Calculated properties

The point defect H_i in K3Na2In4I9 in Immm, #71 was studied in the study of a defect (r²SCAN+rVV10, against HSE06's band edges, with one trapped carrier's self-interaction removed), where its defect's formation energy in mid-gap, under the growth that favours it equals 1.77 eV. Mg on Al's site in Sr2BiAlS5 in Pnma was studied in the study of a defect (r²SCAN+rVV10, against HSE06's band edges, with one trapped carrier's self-interaction removed), where its defect's formation energy in mid-gap, under the growth that favours it equals 0.63 eV. Within the study of a defect (r²SCAN+rVV10, against HSE06's band edges, with one trapped carrier's self-interaction removed), Ca on La's site in RbKLa2S4 in Pnma is found to have a defect's formation energy in mid-gap, under the growth that favours it of 0.14 eV. Within the study of a defect (r²SCAN, against HSE06's band edges), interstitial H in CaIn2P2 in P63/mmc is found to have a defect's formation energy in mid-gap, under the growth that favours it of 1.77 eV. The point defect H_i in erbium aluminate in Pnma, #62 was studied in the study of a defect (r²SCAN, against HSE06's band edges), where its defect's formation energy in mid-gap, under the growth that favours it equals 2.69 eV. Within the study of a defect (r²SCAN, against HSE06's band edges, with one trapped carrier's self-interaction removed), interstitial Li in Lu6WO12 in R-3 is found to have a defect's formation energy in mid-gap, under the growth that favours it of -0.34 eV and a mid-gap cost of interstitial Li from its element of -1.98 eV. Within the study of a defect (r²SCAN, against HSE06's band edges, with one trapped carrier's self-interaction removed), P on S's site in ZnBeS2 in I-42d is found to have a defect's formation energy in mid-gap, under the growth that favours it of 0.77 eV. Within the study of a defect (r²SCAN, against HSE06's band edges, with one trapped carrier's self-interaction removed), Se on Br's site in Li5Mg2Cd2ZnTe5Br5 in Pmm2 is found to have a defect's formation energy in mid-gap, under the growth that favours it of -0.12 eV.